Cu₂CdGeS₃Te (#8), (010) surface plane, 7.9 Å thick film by r²SCAN → E_vac − E_VBM 5.62 eV
ordered Sn₀.₅Ge₀.₅Se (#14), two-dimensional crystal, 2-layer-thick film by TM → E_vac − E_VBM 4.68 eV
TaTi₂O₆ (#136), (001) surface plane, 8.9 Å thick film by BLYP → E_vac − E_VBM 3.36 eV
MgSeO₄ (#82), (100) surface plane, 13.5 Å thick film by vdW-DF3-opt1 → E_vac − E_VBM 8.62 eV
RbVBr₃ (#194), (101̄0) surface plane, 19.0 Å thick film by r²SCAN → E_vac − E_VBM 3.53 eV
Cu₂HgGeS₂Te₂ (#42), (110) surface plane, 8.7 Å thick film by LDA (remark: doubtful: the cells may differ in a second way, such as a distortion that only some of them made, so their differences needn't come from the stated change) → E_vac − E_VBM 4.81 eV
ordered Mg₀.₅Cd₀.₅S (#33), (010) surface plane, 8.1 Å thick film by HSE06 → E_vac − E_VBM 7.04 eV
CsTlTe (P3m1), (11-20) surface, 12.4 Å film by HISS+SOC → E_vac − E_VBM 4.04 eV
CuAlSeTe (#9), (010) surface plane, 12.2 Å thick film by HSE06 → E_vac − E_VBM 5.85 eV
CsRbHOCl (#8), (010) surface plane, 10.8 Å thick film by N12 → E_vac − E_VBM 3.64 eV
RbNaSe (#129), (100) surface plane, 12.0 Å thick film by LDA → E_vac − E_VBM 3.90 eV
Bi₂Se₂Te (#160), two-dimensional crystal, 3-layer-thick film by HSE06+D3 (remark: doubtful) → E_vac − E_VBM 4.81 eV